Task: estimate the r2SCAN+rVV10 result for neutral Li on the Cu site in Li$_5$CuO$_4$ (C2/m, monoclinic) (supercell size: 40 atoms).
Answer: net spin moment of the cell 2 μB and largest spin moment on one atom 0.437 μB

Task: estimate the r2SCAN+D3(BJ) result for a neutral vacant La site in LaZnF$_5$ (C2/c, monoclinic) (supercell size: 28 atoms).
Answer: net spin moment of the cell 3 μB and largest spin moment on one atom 0.353 μB